## InGa<sub>2</sub>AlAs<sub>4</sub> (Amm2), uniaxial [100] strain of -2%
DFT (r2SCAN) results
lowest Γ-point phonon frequency excluding acoustic modes (imaginary reported as negative): 48.77 1/cm

## Pb<sub>2</sub>BiNbO<sub>6</sub> (P4/mmm)
DFT-PBEsol results
lowest Γ-point phonon frequency excluding acoustic modes (imaginary reported as negative): -218.6 1/cm

## cubic ReO<sub>3</sub>
DFT (r2SCAN) results
lowest Γ-point phonon frequency excluding acoustic modes (imaginary reported as negative): 360.7 1/cm
e-ph coupling constant: 0.231
conduction-electron mean free path at room temperature: 23.06 nm

## Rb2Cu2TeSe (Amm2)
DFT-PBEsol results
lowest Γ-point phonon frequency excluding acoustic modes (imaginary reported as negative): 17.80 1/cm
average high-frequency dielectric constant: 4.907
static refractive index n(0) averaged over directions: 2.215

## Hf<sub>2</sub>TiSe<sub>3</sub>Te<sub>3</sub> (P3m1), +4.5% strain along [11-20], no Poisson relaxation
r2SCAN+D3(BJ) results
lowest Γ-point phonon frequency excluding acoustic modes (imaginary reported as negative): 15.42 1/cm

## B3Al2P4As (R3m)
DFT (r2SCAN) results
lowest Γ-point phonon frequency excluding acoustic modes (imaginary reported as negative): 67.64 1/cm
Tr(κ<sub>L</sub>)/3 at room temperature: 35.32 W m-1 K-1
κ<sub>L</sub> perpendicular to c at room temperature: 46.38 W m-1 K-1
orientation-averaged phonon thermal conductivity at room temperature for isotopically pure material: 36.13 W m-1 K-1

## Bi<sub>3</sub>S<sub>3</sub>O<sub>2</sub> (I4/mmm), (001) biaxial strain, ε<sub>∥</sub> = +2.4%, ε<sub>⊥</sub> = 0
PET-OMat-S+D3(BJ) (machine-learned potential) results
lowest Γ-point phonon frequency excluding acoustic modes (imaginary reported as negative): -41.90 1/cm

## Zn<sub>3</sub>Sn<sub>2</sub>S<sub>3</sub>Se<sub>2</sub> (R3m), under 2 GPa pressure
DFT-PBEsol results
remark: doubtful: differences from other cells or methods may come from unequal k-meshes, smearings or other settings
lowest Γ-point phonon frequency excluding acoustic modes (imaginary reported as negative): 23.61 1/cm

## Ruddlesden-Popper Ba2ZrO4 (I4/mmm), -3% biaxial strain in the (001) plane
DFT-PBEsol results
lowest Γ-point phonon frequency excluding acoustic modes (imaginary reported as negative): 89.74 1/cm
average high-frequency dielectric constant: 4.597
static refractive index n(0) averaged over directions: 2.144
refractive index difference n<sub>e</sub> − n<sub>o</sub>: 0.007

## Hg<sub>3</sub>S<sub>2</sub>Se (P6<sub>3</sub>mc)
DFT (r2SCAN) results
lowest Γ-point phonon frequency excluding acoustic modes (imaginary reported as negative): 15.17 1/cm

## SrCa<sub>2</sub>LaNi (P4/mmm)
vdW-DF-cx results
lowest Γ-point phonon frequency excluding acoustic modes (imaginary reported as negative): 56.81 1/cm

## Cu3AgCl4 (I-42m), -0.8% biaxial strain in the (001) plane
DFT (r2SCAN) results
lowest Γ-point phonon frequency excluding acoustic modes (imaginary reported as negative): 12.90 1/cm

## Y<sub>2</sub>O<sub>2</sub>Se (P-3m1)
DFT-PBEsol results
lowest Γ-point phonon frequency excluding acoustic modes (imaginary reported as negative): 138.8 1/cm
Tr(κ<sub>L</sub>)/3 at room temperature: 15.06 W m-1 K-1
κ<sub>L</sub> perpendicular to c at room temperature: 15.65 W m-1 K-1
κ<sub>L</sub> along the c axis at room temperature: 13.88 W m-1 K-1
orientation-averaged phonon thermal conductivity at room temperature for isotopically pure material: 15.69 W m-1 K-1

## monoclinic Cu<sub>2</sub>GeS<sub>3</sub> (Cc), (001) biaxial strain, ε<sub>∥</sub> = +1.5%, ε<sub>⊥</sub> = 0
DFT-PBEsol results
lowest Γ-point phonon frequency excluding acoustic modes (imaginary reported as negative): 66.56 1/cm

## PtSnSeS<sub>2</sub> (C2/m), -0.75% equibiaxial strain in (010)
rVV10 results
lowest Γ-point phonon frequency excluding acoustic modes (imaginary reported as negative): 26.38 1/cm

## LaZnSi (P-6m2), +1% equibiaxial strain in (0001)
DFT (r2SCAN) results
lowest Γ-point phonon frequency excluding acoustic modes (imaginary reported as negative): 110.5 1/cm

## Heusler HfCu<sub>2</sub>Al
DFT-PBEsol results
lowest Γ-point phonon frequency excluding acoustic modes (imaginary reported as negative): 141.5 1/cm
e-ph coupling constant: 0.329
conduction-electron mean free path at room temperature: 8.812 nm

## Ba<sub>3</sub>Mn<sub>2</sub>S<sub>6</sub> (I4/mmm)
DFT (r2SCAN) results
lowest Γ-point phonon frequency excluding acoustic modes (imaginary reported as negative): 44.89 1/cm

## PdAu (C2/m)
DFT-PBEsol results
lowest Γ-point phonon frequency excluding acoustic modes (imaginary reported as negative): 74.85 1/cm

## Zr<sub>4</sub>MoPd (P4/mmm)
MACE-MPA-0 (machine-learned potential) results
lowest Γ-point phonon frequency excluding acoustic modes (imaginary reported as negative): 65.17 1/cm

## Hg<sub>7</sub>SeTe<sub>6</sub> (R3m)
DFT-PBEsol results
remark: metallic, and in good metals electrons carry most of the heat; the lattice part leaves out scattering by electrons, so may be too high
lowest Γ-point phonon frequency excluding acoustic modes (imaginary reported as negative): 13.11 1/cm
Tr(κ<sub>L</sub>)/3 at room temperature: 1.313 W m-1 K-1
κ<sub>L</sub> perpendicular to c at room temperature: 1.241 W m-1 K-1
κ<sub>L</sub> along the c axis at room temperature: 1.458 W m-1 K-1
orientation-averaged phonon thermal conductivity at room temperature for isotopically pure material: 1.316 W m-1 K-1

## YFe<sub>2</sub>Ga<sub>2</sub>C (P4/mmm), -3% equibiaxial strain in (001)
DFT (r2SCAN) results
lowest Γ-point phonon frequency excluding acoustic modes (imaginary reported as negative): 131.9 1/cm

## MgY<sub>2</sub>Ag (Fm-3m)
PET-OMat-S (machine-learned potential) results
lowest Γ-point phonon frequency excluding acoustic modes (imaginary reported as negative): 71.09 1/cm

## Sc3PtIn2 (P4/mmm)
DFT (r2SCAN) results
lowest Γ-point phonon frequency excluding acoustic modes (imaginary reported as negative): 52.35 1/cm

## yavapaiite-type BaZrP<sub>2</sub>O<sub>8</sub>
DFT-PBEsol results
lowest Γ-point phonon frequency excluding acoustic modes (imaginary reported as negative): 23.04 1/cm
average high-frequency dielectric constant: 3.110
static refractive index n(0) averaged over directions: 1.764

## Cd<sub>3</sub>Pt<sub>4</sub>Li (I4/mmm), in the Cd<sub>3</sub>Pt<sub>4</sub>In lattice
DFT-PBEsol results
lowest Γ-point phonon frequency excluding acoustic modes (imaginary reported as negative): 61.87 1/cm

## Y<sub>2</sub>Sc<sub>3</sub>AgSe<sub>8</sub> (R3m)
hybrid DFT (HSE06) results
lowest Γ-point phonon frequency excluding acoustic modes (imaginary reported as negative): 57.21 1/cm

## WTaC<sub>2</sub> (Pmm2)
MACE-MPA-0 (machine-learned potential) results
lowest Γ-point phonon frequency excluding acoustic modes (imaginary reported as negative): 122.2 1/cm

## BaAu2BP (I4mm)
SevenNet-l3i5 (machine-learned potential) results
remark: doubtful: it relaxed to a cell whose proportions differ from the given one's by over 8%
lowest Γ-point phonon frequency excluding acoustic modes (imaginary reported as negative): -36.49 1/cm

## Hg<sub>2</sub>PdCu<sub>3</sub> (P-3m1)
DFT-PBEsol results
lowest Γ-point phonon frequency excluding acoustic modes (imaginary reported as negative): 58.72 1/cm

## ZrTi<sub>2</sub>Ru (P4mm)
PET-OMAD-S (machine-learned potential) results
lowest Γ-point phonon frequency excluding acoustic modes (imaginary reported as negative): 137.3 1/cm

## SiGe9 (I-4m2)
GFN1-xTB (tight binding) results
lowest Γ-point phonon frequency excluding acoustic modes (imaginary reported as negative): 50.70 1/cm